Simulation summary

Crystal, Space group, Case, Method, Remark, Result, observed
CSi₂, P3̄m1, -, PET-OMat-S (machine-learned potential), -, average volume per atom 15 Å³ per atom, -
PtAuCu₂Zn₄, Pmmm, -, revPBE, -, density of electronic states g(E) within roughly 0.2 eV on either side of the Fermi level 0.267 states/eV per atom, -
B2 NiAl, Pm-3m, -2% uniaxial strain along [110], PBE, -, theoretical density 5.918 g/cm3; average distance from each atom to its closest neighbor 2.486 Å; shortest bond length from Ni to its first coordination sphere 2.486 Å; d_max from Ni to its first coordination shell 2.514 Å; average lateral strain 0.615 %, unstrained NiAl (Pm-3m): density = 5.86 g/cm³
AuPdSn2, P-31m, at 4 GPa, WC, doubtful, density of electronic states g(E) within roughly 0.4 eV on either side of the Fermi level 0.342 states/eV per atom, -
Te, Pm-3m, -, LDA, -, compression modulus 61 GPa, "Te (trigonal, P3121): bulk modulus = 22 GPa"
AlB₃Sb₄, P6̄m2, -, PBE+D3(BJ), doubtful, density of electronic states g(E) within roughly 0.2 eV on either side of the Fermi level 0.086 states/eV per atom, -
InGaAl₂N₄, I4̄, at 5 GPa, HSE06@PBE, -, computed min. direct gap 3.479 eV, -
Li₂ZrTeO₆, R3, -, TPSS, doubtful: it includes the strain energy of another functional's geometry, formation energy -2.2 eV per atom, -
MoOS, Cmmm, on the lattice of TiOS, PBEsol, -, density of electronic states g(E) within roughly 0.2 eV on either side of the Fermi level 0.621 states/eV per atom, -
YIn₂Ga₉N₁₂, P1, -3% biaxial strain in the (010) plane, MACE-MPA-0 (machine-learned potential), -, average volume per atom 12 Å³ per atom, -
1T-hafnium diselenide, -, -1.5% biaxial strain in the (0001) plane, PBE+D3(BJ), -, energy difference ΔE with respect to the unstrained lattice 5.085 meV atom⁻¹; mean in-plane stress σ_∥ (positive = tensile) -2.252 GPa, -
Rb₂Ni₂Ge₂O₇, P3̄1m, -, PBE+U, -, average volume per atom 13 Å³ per atom, -
NbFe₆Sn₆, P6/mmm, -, vdW-DF-cx, -, density of electronic states g(E) within roughly 0.4 eV on either side of the Fermi level 0.799 states/eV per atom; spin polarization near the Fermi level -41.30 %; highest spin magnetic moment among all atomic sites 2.182 μB, -
In3GaS6, R3, +3% biaxial strain in the (0001) plane, r2SCAN, -, harmonic average of the effective mass of holes over crystal directions 0.756 mₑ; energy difference ΔE with respect to the unstrained lattice 19.65 meV atom⁻¹; mean in-plane stress σ_∥ (positive = tensile) 4.722 GPa, -
cobalt aluminide, Pmm2, started as Pmm2, r2SCAN, -, net magnetization 0.6 μB/atom, -
Na₃LiS₄, P3̄m1, -2.4% biaxial strain in the (0001) plane, SevenNet-l3i5+D3(BJ) (machine-learned potential), -, average volume per atom 19 Å³ per atom, -
indium fluoride, R3̄c, -, r2SCAN, -, shear modulus (VRH average) 22.44 GPa; modulus of elasticity (Hill average) 51.48 GPa; second-order elastic constant C11 44.08 GPa; second-order elastic constant C12 -3.70 GPa; second-order elastic constant C13 27.09 GPa; second-order elastic constant C33 77.06 GPa, -
Au₄Ni₂Pd₃Sb₃, P3m1, -, PBE, -, average volume per atom 20 Å³ per atom, -
NaMnH3, Pm-3m, +0.75% biaxial strain in the (111) plane, HSE06, not the ground state, highest spin magnetic moment among all atomic sites 4.203 μB, -
Cd₇ZnSe₈, P3m1, +3.6% shear strain between [11-20] and [0001], r2SCAN, -, average distance from each atom to its closest neighbor 2.615 Å; shortest bond length from Zn to its first coordination sphere 2.457 Å; d_max from Zn to its first coordination shell 2.580 Å, -
YScSi₂O₇, C2, -, LDA, doubtful, harmonic average of the effective mass of holes over crystal directions 2.395 mₑ, -
trigonal lithium niobate, -, -3% uniaxial strain along [1-100], r2SCAN, doubtful, average electron effective mass 1.27 mₑ, -
CuPt-ordered Ga₂PAs, R3m, +2.4% uniaxial strain along [0001], PBE, -, average volume per atom 23 Å³ per atom, -
W₃MoSe₈, Imm2, -4.5% biaxial strain in the (010) plane, rev-vdW-DF2, -, computed bandgap 0.8 eV, -